Simulation summary

1. amorphous Sn56Zr28In16 oxide: r²SCAN (remark: a learned potential made the glass) static dielectric constant 16.6
2. amorphous Hf$_{21.5}$Si$_{13.3}$Al$_{4.3}$O$_{30.4}$N$_{30.4}$: r²SCAN (remark: a learned potential made the glass) static dielectric constant 15.1
3. amorphous Al-P-B-O (cation ratio Al:P:B = 65:24:11): r²SCAN+rVV10 (remark: a learned potential made the glass) density 2.751 g/cm^3, Young's modulus E 97.9 GPa, cation coordination number (mean) 4.21, avg. bond length 1.698 Å, formation energy per atom (E$_{form}$) -2.92 eV/atom
4. amorphous Hf$_{19.6}$Si$_{14.8}$Zr$_{2.6}$O$_{41.6}$N$_{21.5}$: r²SCAN+rVV10 (remark: a learned potential made the glass) density 6.850 g/cm^3, Young's modulus E 150 GPa, cation coordination number (mean) 5.26, avg. bond length 1.994 Å, formation energy per atom (E$_{form}$) -2.69 eV/atom